According to SevenNet-0 (machine-learned potential), M'-TaYO$_{4}$ in P2/c, no. 13 (under +6.75% shear between [010] and [100]) has a total energy per atom referenced to zero strain of 10.34 meV atom⁻¹ and a shear stress of 3.818 GPa.
At the MACE-MPA-0 (machine-learned potential) level, Sc$_{2}$YLaO$_{6}$ in P-3m1, no. 164 (-0.5% equibiaxial strain in (0001)) shows a total energy per atom referenced to zero strain of 0.501 meV atom⁻¹ and a direction-averaged in-plane stress σ$_{ip}$ (positive for tension) of -1.105 GPa.
At the SevenNet-0 (machine-learned potential) level, Fe$_{3}$TiO$_{6}$ in R3, no. 146 (+1% equibiaxial strain in (0001)) shows a total energy per atom referenced to zero strain of 1.681 meV atom⁻¹ and a direction-averaged in-plane stress σ$_{ip}$ (positive for tension) of 2.536 GPa.
According to GFN1-xTB (tight binding), ordered Al$_{0.5}$Ga$_{0.5}$P in P-4m2, no. 115 (-2% equibiaxial strain in (001)) has a total energy per atom referenced to zero strain of 5.909 meV atom⁻¹ and a direction-averaged in-plane stress σ$_{ip}$ (positive for tension) of -2.208 GPa.
According to PBEsol, Cd2STe in R3m (+2% uniaxial strain along [1-100]) has a total energy per atom referenced to zero strain of 1.392 meV atom⁻¹ and a tension-positive uniaxial stress of 0.873 GPa.
According to PET-OMat-S (machine-learned potential), TiCoGe in P-62m (+1.2% biaxial strain in the (11-20) plane) has a total energy per atom referenced to zero strain of 3.175 meV atom⁻¹ and a direction-averaged in-plane stress σ$_{ip}$ (positive for tension) of 2.994 GPa.
At the PET-MAD-S 1.6 (machine-learned potential) level, 24R-SiC (uniaxial strain ∥ [0001]: +1.5%) shows a total energy per atom referenced to zero strain of 3.368 meV atom⁻¹ and a tension-positive uniaxial stress of 7.067 GPa.
At the PBEsol level, ReCsN$_{2}$F$_{2}$ in C2/c, no. 15 (uniaxial strain ∥ [100]: +2%, transverse dimensions constant) shows a total energy per atom referenced to zero strain of 0.869 meV atom⁻¹ and a tension-positive uniaxial stress of 1.065 GPa.
According to SevenNet-0 (machine-learned potential), ordered Mg$_{0.5}$Zn$_{0.5}$O in Cm, no. 8 (ε$_{biax}$ = +1% in the (010) plane, all other strains zero) has a total energy per atom referenced to zero strain of 2.067 meV atom⁻¹ and a direction-averaged in-plane stress σ$_{ip}$ (positive for tension) of 2.626 GPa.
At the PET-MAD-S 1.6+D3(BJ) (machine-learned potential) level, GeSi3C3Sn in Cm (+3% uniaxial strain along [100], other dimensions held) shows a total energy per atom referenced to zero strain of 11.00 meV atom⁻¹ and a tension-positive uniaxial stress of 8.335 GPa.
At the PBEsol level, Ti$_{2}$PbSrO$_{6}$ in I-42m, no. 121 (+1.5% equibiaxial strain in (001)) shows a total energy per atom referenced to zero strain of 4.892 meV atom⁻¹ and a direction-averaged in-plane stress σ$_{ip}$ (positive for tension) of 4.594 GPa.
At the r2SCAN level, GaAl$_{2}$In$_{2}$Y$_{3}$N$_{8}$ in Cm, no. 8 (uniaxial strain ∥ [100]: +2.4%) shows a total energy per atom referenced to zero strain of 2.518 meV atom⁻¹ and a tension-positive uniaxial stress of 1.467 GPa.
At the LDA level, rock-salt BaTe (uniaxial strain ∥ [001]: +3.6%) shows a total energy per atom referenced to zero strain of 11.54 meV atom⁻¹ and a tension-positive uniaxial stress of 2.470 GPa.
At the MACE-MPA-0 (machine-learned potential) level, In$_{2}$Ni$_{4}$MnSc in R-3m, no. 166 (-0.75% equibiaxial strain in (0001)) shows a total energy per atom referenced to zero strain of 1.301 meV atom⁻¹ and a direction-averaged in-plane stress σ$_{ip}$ (positive for tension) of -1.900 GPa.
According to PBEsol, MgGeN$_{2}$ in P3m1, no. 156 (uniaxial strain ∥ [0001]: -1.5%) has a total energy per atom referenced to zero strain of 2.211 meV atom⁻¹ and a tension-positive uniaxial stress of -3.763 GPa.
At the PBE+D3(BJ) level, SnBi$_{2}$CaO$_{6}$ in R-3, no. 148 (-1.5% equibiaxial strain in (0001)) shows a total energy per atom referenced to zero strain of 4.836 meV atom⁻¹ and a direction-averaged in-plane stress σ$_{ip}$ (positive for tension) of -3.475 GPa.
At the MACE-MPA-0 (machine-learned potential) level, AgNa$_{3}$O in Pm-3m, no. 221 (-2.4% equibiaxial strain in (001)) shows a total energy per atom referenced to zero strain of 4.904 meV atom⁻¹ and a direction-averaged in-plane stress σ$_{ip}$ (positive for tension) of -1.598 GPa.
According to PET-MAD-S 1.6 (machine-learned potential), MoW$_{2}$ in P-3m1, no. 164 (ε$_{biax}$ = +3% in the (0001) plane, all other strains zero) has a total energy per atom referenced to zero strain of 43.55 meV atom⁻¹ and a direction-averaged in-plane stress σ$_{ip}$ (positive for tension) of 13.95 GPa.
At the PBEsol level, NbPb$_{2}$ScO$_{6}$ in Pmm2, no. 25 (uniaxial strain ∥ [010]: +1%) shows a total energy per atom referenced to zero strain of 0.707 meV atom⁻¹ and a tension-positive uniaxial stress of 1.709 GPa.
At the RPBE level, ordered InP$_{0.5}$As$_{0.5}$ in P-4m2, no. 115 (under +2.4% shear between [110] and [001]) shows a total energy per atom referenced to zero strain of 1.772 meV atom⁻¹ and a shear stress of 0.826 GPa.
At the MACE-MPA-0+D3(BJ) (machine-learned potential) level, In$_{6}$Te$_{3}$Se$_{2}$S in Cm, no. 8 (under +3.38% shear between [010] and [001]) shows a total energy per atom referenced to zero strain of 0.806 meV atom⁻¹ and a shear stress of 0.245 GPa.
According to PET-OMat-S+D3(BJ) (machine-learned potential), ordered W$_{0.5}$Mo$_{0.5}$S$_{2}$ in P-6m2, no. 187 (uniaxial strain ∥ [0001]: +3.6%) has a total energy per atom referenced to zero strain of 3.150 meV atom⁻¹ and a tension-positive uniaxial stress of 1.385 GPa.
At the PBE+D3 level, ordered In$_{0.5}$Al$_{0.5}$Sb in R3m, no. 160 (under +6.75% shear between [11-20] and [0001]) shows a total energy per atom referenced to zero strain of 10.15 meV atom⁻¹ and a shear stress of 1.470 GPa.
At the vdW-DF level, Ti2Ta2NbCo5 in P4/mmm (-3% biaxial strain in the (110) plane) (remark: doubtful) shows a total energy per atom referenced to zero strain of 15.84 meV atom⁻¹.